Simulation summary

| formula | system | method | quadrupole coupling constant C_Q(²⁷Al) [MHz] | local spin population from Voronoi analysis [electrons] |
|---|---|---|---|---|
| w-aluminum nitride | Ti replacing Al next to Zn replacing Al, charge -1, spin 1/2, about Cs symmetry, nucleus: Al with 4 N at 1.86 to 1.89 Å, 3.01 Å from the atom with the most spin, mean of 2 alike | r2SCAN on HSE06 geometries | -3.27 | 0.005 |